Within transition-state theory on rev-vdW-DF2//r2SCAN+rVV10 (no better than guessing on published processes), the initial uptake of tricarbonyl(trimethylenemethane)ruthenium after the inhibitor trimethoxy(propyl)silane (100 Pa; a full layer wherever it stays) on TiN(111) bearing a full monolayer of O on the next N sites, one third of them capped with H, vs. amorphous SiO2 at 4.1 OH/nm² (precursor at 10 Pa) (remark: this method missed its lab check on sticking probabilities; first steps on ideal surfaces, not a film's selectivity; one patch of a glass that a learned potential made; the reference surface relaxed to a lower form; the slab has a lower form; this approach missed its lab check on selectivity) is found to have a log₁₀ of the uptake-rate ratio of oxidized TiN to SiO2 at 150 °C of -7.4.